Simulation summary

[TASK] BaZrSe3 (space group Pm-3m, No. 221): calculated band gap = 0.81 eV
[N12] Ag2ZnSnS4 (space group Pc), -0.75% biaxial strain in the (001) plane: volume = 22.4 Å³/atom
[r2SCAN+D4] Sr2SiF8 (space group C2/m, No. 12), uniaxially strained by +1% along [001]: calculated band gap = 7.60 eV
[r2SCAN-L] Sc3Ir2Ag (space group Cmmm, No. 65) (remark: doubtful: it includes the strain energy of another functional's geometry): formation energy = -0.81 eV/atom